[DFT (r2SCAN)] ScGaTi4Nb2O16 (space group P2), (110) surface: surface energy per unit area = 1.1 J m⁻²
[DFT (r2SCAN)] tetragonal MoOF4 (molybdenum oxide tetrafluoride) (space group P4/n), (100) face: surface energy per unit area = 0.1 J m⁻²
[r2SCAN+rVV10] orthorhombic NaInSb4(010) (space group F222) (remark: may be polar): surface energy per unit area = 0.4 J m⁻²
[DFT (r2SCAN)] orthorhombic ScNbB4(112) (space group Immm): surface energy per unit area = 2.9 J m⁻²
[DFT (r2SCAN)] triclinic Mg2Ti3O8(023) (space group P-1): surface energy per unit area = 1.2 J m⁻²
[DFT (r2SCAN)] hexagonal Sc2WB6(30-34) (space group P63/mmc): surface energy per unit area = 3.0 J m⁻²
[r2SCAN+rVV10] 2H beta-gallium(II) selenide(0001): surface energy per unit area = 0.1 J m⁻²
[DFT (r2SCAN)] WO3 (space group R3c), (01-12) surface: surface energy per unit area = 0.5 J m⁻²
[DFT (r2SCAN)] rhombohedral Ca6FeN5(01-15) (space group R3c): surface energy per unit area = 0.9 J m⁻²
[r2SCAN+rVV10] monoclinic Be2ClF7(001) (space group Cc) (remark: may be polar): surface energy per unit area = 0.8 J m⁻²
[r2SCAN+rVV10] tetragonal MgGa2SiAs4(100) (space group I-4): surface energy per unit area = 0.9 J m⁻²
[DFT (PBEsol)] rhombohedral Ti3Cr4C7(10-14) (space group R-3m), non-spin-polarized: surface energy per unit area = 2.9 J m⁻²
[DFT (r2SCAN)] Sr3Ca2Ge2N6 (space group C2/c), (112) surface: surface energy per unit area = 1.1 J m⁻²
[DFT (r2SCAN)] monoclinic BaW6Br3Cl11(111) (space group P21): surface energy per unit area = 0.2 J m⁻²
[r2SCAN+rVV10] monoclinic InSi2P(011) (space group P21/m): surface energy per unit area = 1.2 J m⁻²
[DFT (r2SCAN)] kyawthuite (bismuth antimonate), (11-1) face: surface energy per unit area = 0.8 J m⁻²
[r2SCAN+rVV10] tetragonal Sr4Sb2Te(100) (space group I-42d), alternative slab cut: surface energy per unit area = 0.7 J m⁻²
[DFT (r2SCAN)] Co2Sn3Se3 (space group R-3), (0001) surface, no spin: surface energy per unit area = 1.0 J m⁻²
[DFT (r2SCAN)] tetragonal HgGe5Si2As2(001) (space group I-4m2): surface energy per unit area = 0.3 J m⁻²
[DFT (r2SCAN)] tetragonal YW2Si2C(001) (space group P4/mmm): surface energy per unit area = 1.6 J m⁻²
[DFT (r2SCAN)] cubic PdZnAs(100) (space group F-43m): surface energy per unit area = 0.7 J m⁻²
[r2SCAN+rVV10] cubic MgPo (magnesium polonide) (space group F-43m), (331) face (remark: may be polar): surface energy per unit area = 0.5 J m⁻²
[DFT (r2SCAN)] ScTi2Ru3 (space group P-3m1), (11-22) surface: surface energy per unit area = 2.7 J m⁻²
[DFT (r2SCAN)] Hf3CoRh2Bi3 (space group Pnma), (101) surface: surface energy per unit area = 0.8 J m⁻²